Computed values

VASP (PBE, rigid bands) predicts that Br|Si2|CN at +2% strain with 25×10¹² electrons per cm² has an electric-field-induced band gap shift of 16 meV, a gate voltage of 1.85 V and a capacitive equivalent thickness of 1.41 nm. r2SCAN gives H|Ge1Si1|H at −1% strain with 8.5×10¹² holes per cm² an electric-field-induced band gap shift of 60 meV.